Crystal, Space group, Theory, Plasma energy [eV], Root-mean-square Fermi velocity [×10⁵ m/s], Resistivity–mean free path product (ρλ) [×10⁻¹⁶ Ω m²], Minimum unscreened plasma frequency [eV], Largest principal plasma frequency [eV], Resistivity–mean free path product along the best axis [×10⁻¹⁶ Ω m²]
Ti3Si4, Cmcm, r²SCAN, 2.82, 2.97, 20.6, 2.08, 3.48, 14.2